Computed values

* Ga3As2Sb (P31m), Ge on the As site (GeAs) (site 2 of 2), 1/12 substitution: SCAN+rVV10 (remark: doubtful: it includes the strain energy of another functional's geometry) substitutional energy 0.9 eV
* ordered In1.5Al0.5O3 (P-6m2), (11-20)-oriented surface, 3.4-Å-thick slab: DFT (LDA) E_vac − E_CBM 5.1 eV
* ordered Si0.5Ge0.5 (P-6m2), neutral Ge vacancy defect (VGe) (site 2 of 3), 36-atom host supercell, Ge-rich regime: optB88-vdW (remark: doubtful: it includes the strain energy of another functional's geometry) E_f 2.7 eV
* Sn2Ir (Fm-3m), Ni on the Sn site (NiSn), 1/16 substitution: r2SCAN+SOC DOS near EF (about ±0.4 eV) 0.478 states/eV per atom
* In3Al2ScN6 (P31m): DFT (PBEsol) heat of formation -0.7 eV atom⁻¹
* anti-CdI2-type tantalum hemicarbide: hybrid DFT (HSE06) DOS near EF (about ±0.4 eV) 0.181 states/eV per atom
* Sb2AsS2 (C2/m), Bi on the As site (BiAs), 1/6 substitution: PET-OMat-S+D3(BJ) (machine-learned potential) substitutional energy 0.3 eV
* VFr2OF5 (I4mm), S on the O site (S_O), 1/4 substitution: DFT (r2SCAN) substitutional energy 2.8 eV
* GaAl3La3 (Imm2): DFT (PBEsol) atomic volume 26 A^3/atom
* InTi8 (I4/mmm), (100)-oriented surface, 8.9-Å-thick slab: r2SCAN+D3(BJ)-ATM DOS near EF (about ±0.2 eV) 1.469 states/eV per atom
* BiTaTi2 (P4/mmm), (110)-oriented surface, 12.3-Å-thick slab: vdW-DF3-opt1 DOS near EF (about ±0.2 eV) 0.900 states/eV per atom
* GaTi3 (Pm-3m), (111)-oriented surface, 9.2-Å-thick slab: DFT (r2SCAN) DOS near EF (about ±0.2 eV) 1.315 states/eV per atom
* ZnIr2V (P4/mmm), (110)-oriented surface, 5.9-Å-thick slab: r2SCAN+SOC surface energy γ 2.7 J/m^2
* ordered Cd0.8Zn0.2O (R3m), (11-20)-oriented surface, 3.5-Å-thick slab: DFT (PBEsol) valence band maximum below the vacuum level 5.4 eV
* ScHf2La6 (Immm): PET-OMat-S (machine-learned potential) heat of formation 0.2 eV atom⁻¹
* Nb2TiGe6 (C222): r2SCAN+SOC DOS near EF (about ±0.2 eV) 0.276 states/eV per atom
* barium thioaluminate (Cccm): hybrid DFT (HSE06) computed bandgap 4.8 eV [observed: BaAl2S4 (cubic, Pa-3): band gap = 4.1 eV]
* cubic Laves phase Co2Y, Ca on the Y site (CaY), 1/8 substitution: DFT (PBEsol) substitutional energy 1.0 eV
* LaOBr, (101) film, about 14 Å thick: DFT (r2SCAN) valence band maximum below the vacuum level 4.5 eV
* MgLi2SiSe4 (I-42m): DFT (LDA) directional harmonic mean hole mass ⟨1/mh*⟩⁻¹ 1.221 m₀
* HgZnTe2 (Pna21), (100) surface, 11.5 Å film: hybrid DFT (HSE06) valence band maximum below the vacuum level 5.5 eV
* Al5In2Sb7 (I-4m2), neutral antisite Sb on the In sublattice (SbIn), 28 atoms per supercell, pure elements as reference: SevenNet-0 (machine-learned potential) E_f 0.8 eV
* Hg4Cd2Se3S3 (P1): DFT (PBEsol) heat of formation -0.3 eV atom⁻¹
* Al3NiIr2Ti3 (P-62m), neutral Ti vacancy defect (VTi), 27 atoms per supercell: r2SCAN+rVV10 DOS near EF (about ±0.4 eV) 0.526 states/eV per atom